Simulation summary

Ge2SbBiSe5 (space group P3m1), two-dimensional crystal, 1 layer by r2SCAN+rVV10 (remark: doubtful) → valence band maximum below the vacuum level 5.5 eV
Cs2SnI6 (space group Fm-3m), neutral cesium self-interstitial, 36-atom cell, from the pure elements by r2SCAN+D3(BJ) (remark: doubtful: it includes the strain energy of another functional's geometry) → ΔEf -2.1 eV
Ba2Mg (space group I4/mcm) by PBEsol → near-Fermi-level density of states (DOS, window half-width ≈ 0.4 eV) 1.489 states/eV per atom
Cu2CdSnTe4 (space group I-42m), neutral Cd vacancy, 32-atom cell by LDA+U → calculated occupied-unoccupied gap 0.000 eV
BNbO4 (space group I41/amd), (110) surface, 6.5 Å film by WC → surface formation energy 1.6 J/m^2
InSb7 (space group Im-3m) by PBE → compression modulus 56 GPa
Hf2TiS6 (space group C2/m), neutral sulfur-site vacancy (next to 1 Hf and 2 Ti), 27-atom cell by HSE06 → calculated occupied-unoccupied gap 0.152 eV, total magnetic moment per cell 2 Bohr magnetons, maximum local spin moment 0.698 Bohr magnetons
Co2HfSi2 (space group I4/mmm), neutral cobalt-site vacancy, under -1.5% of biaxial strain in the (001) plane (on the ordered crystal's own axes), 25-atom cell by PBE → near-Fermi-level density of states (DOS, window half-width ≈ 0.4 eV) 0.561 states/eV per atom
YCo2Ge2 (space group I4/mmm), arsenic-on-germanium substitution, 1 in 10 by r2SCAN (remark: doubtful: the average over energy may be far from the value at the Fermi level itself, and can even change the other way) → near-Fermi-level density of states (DOS, window half-width ≈ 0.4 eV) 0.603 states/eV per atom
HCdOCl (space group P6_3mc) by PBEsol → calculated maximum gap around the Fermi energy 2.360 eV, calculated occupied-unoccupied gap 2.360 eV
ordered BiBr1.5I1.5, two-dimensional crystal by revPBE+D3(BJ) (remark: doubtful) → valence band maximum below the vacuum level 6.7 eV
PtO2 (space group P63mc), sheet, 2 layers by HSE06@PBE → calculated min. direct gap 3.585 eV